Compound & Space group & Theory & Incompressibility [GPa] \\
\hline
Sr$_{3}$Al$_{2}$O$_{6}$ & I4/mmm, #139 & r2SCAN meta-GGA & 134 \\
CrTi3V8O28 & R-3 & r2SCAN meta-GGA & 65 \\
Sc$_{4}$SeS$_{4}$ & C2/m, #12 & r²SCAN+rVV10 & 76 \\
CaIrIn$_{2}$ & Cmcm, #63 & r2SCAN meta-GGA & 76 \\
SnTa$_{3}$S$_{6}$ & P6$_{3}$/mcm, #193 & r2SCAN meta-GGA & 70 \\
clinobarylite (BaBe$_{2}$Si$_{2}$O$_{7}$) & - & r²SCAN+rVV10 & 97 \\
HfAl$_{2}$Ge & I$\bar{4}$m2, #119 & r2SCAN meta-GGA & 113 \\
Mg$_{2}$BiN & R$\bar{3}$m, #166 & r2SCAN meta-GGA & 76 \\
ThHg$_{2}$ & P6$_{3}$/mmc, #194 & r2SCAN meta-GGA & 88 \\
CdIn$_{2}$GeAs$_{4}$ & I$\bar{4}$2m, #121 & r2SCAN meta-GGA & 59 \\
Hg2SnGeAs4 & I-4 & r²SCAN+rVV10 & 61 \\
RbLiCdO2 & C2/m & r2SCAN meta-GGA & 52 \\
V$_{6}$O$_{11}$ & P$\bar{1}$, #2 & r²SCAN+U+rVV10 & 205 \\
SrRhAs & P213 & r2SCAN meta-GGA & 83 \\
BaPt3Cu2 & P6/mmm & r2SCAN meta-GGA & 140 \\
fresnoite-type Tl$_{2}$V$_{3}$O$_{8}$ & - & r²SCAN+U & 42 \\